First-principles data

At the r²SCAN+rVV10 level, the reaction Cl* + SiH3Me → H* + SiH2MeCl (SiH3Me = methylsilane) on Cl/Si(100)-(2×1) at one Cl per dimer atom (1.18 nm² surface unit cell) (remark: this method missed its lab check on barriers) shows an Ea from the adsorbed state of 1.48 eV and an apparent barrier (transition state vs. separated reactants) of 1.29 eV.
At the r²SCAN+rVV10 level, the reaction CHO2* → H* + CO2 at a full inhibitor layer of HCOOH (bound by HCOOH → CHO2* + ½ H2; 7.2 per nm²) on bare Mo(110) surface (1.54 nm² surface unit cell) (remark: this method missed its lab check on layers' densities and losses; a higher saddle may lie on the way) shows an activation energy Ea of 1.57 eV.
According to ωB97M-V//r²SCAN+rVV10, the reaction O-H* + SiMe3(NMe2) → O-SiMe3* + HNMe2 (first ligand exchange) on dried amorphous SiO2, with strained, exposed Si and 1.4 free OH per nm² (1.45 nm² cell) (remark: r2SCAN+rVV10 missed its lab check on barriers; a more strongly bound state lies off this path; one patch of a glass that a learned potential made) has an activation barrier from the adsorbed state of 0.51 eV and an Ea,overall incl. desorption (largest energy increase from any state to a later one) of 0.52 eV.
According to HSE06-D3(BJ)//r²SCAN+rVV10 with a ωB97M-V cluster correction, the etch step (*N)2(*NH)SiF + HF(g) → (*N)2SiF2···*NH2 (HF adding across the Si-N back bond (to *NH), with a neighbouring group of the surface as the proton's relay) on β-Si3N4(0001) with 6.0 × 10¹⁴ OH/cm² and 6.0 × 10¹⁴ NH/cm² (1.50 nm² supercell) (remark: r2SCAN+rVV10 missed its lab check on barriers; the surface is metastable, as it has a lower form) has an energy barrier from the adsorbed reactants to the transition state of 1.31 eV, an E(TS) − E(separated reactants) of 0.81 eV and a reverse barrier height of 0.51 eV.
At the rev-vdW-DF2//r²SCAN+rVV10 level, the reaction HfI4 → HfI3* + I* on a-HfO2 slab with 6.7 surface OH per nm² (1.19 nm² surface unit cell) (remark: r2SCAN+rVV10 missed its lab check on barriers; one patch of a glass that a learned potential made) shows an Ea from the adsorbed state of 0.66 eV and an apparent barrier (transition state vs. separated reactants) of -1.74 eV.
According to RPBE//r²SCAN+rVV10, the reaction SiHCl3(g) → SiHCl2* + Cl* (dissociative adsorption; SiHCl2 goes to the Ge atom and Cl to the Si atom) at two bonded surface atoms (bare Si and bare Ge) on otherwise hydrogen-terminated Si(110) surface (surface cell area 1.25 nm²) (remark: r2SCAN+rVV10 missed its lab check on barriers) has an activation barrier from the adsorbed state of 0.48 eV, an apparent activation energy (TS relative to the separated reactants) of 0.73 eV, an activation energy of the reverse reaction of 1.67 eV and an overall activation energy, largest rise from any state to a later one of 0.73 eV.
According to RPBE//r²SCAN+rVV10, the etch step (*Ge)GeF3 + HF(g) + H2O(g) → *GeH + GeF4(g) + H2O(g) (HF breaking the last Ge-Ge back bond, with H2O as the proton's relay; once the site has reacted with 2 HF) on germanium (100) surface in the 2×1 reconstruction with one hydrogen atom at each end of every dimer (1.28 nm² supercell) (remark: r2SCAN+rVV10 missed its lab check on barriers) has an energy barrier from the adsorbed reactants to the transition state of 2.56 eV and an E(TS) − E(separated reactants) of 2.16 eV.
At the RPBE//r²SCAN+rVV10 level, the reaction CH3Cl(g) → CH3* + Cl* (dissociative adsorption) at two neighbouring top atoms (bare Si and bare Si) on otherwise H-covered 4H-SiC(0001) (surface cell area 0.98 nm²) (remark: r2SCAN+rVV10 missed its lab check on barriers; a spin crossing wasn't calculated) shows an activation barrier from the adsorbed state of 0.14 eV, an activation energy of the reverse reaction of 4.22 eV and an overall activation energy, largest rise from any state to a later one of 0.38 eV.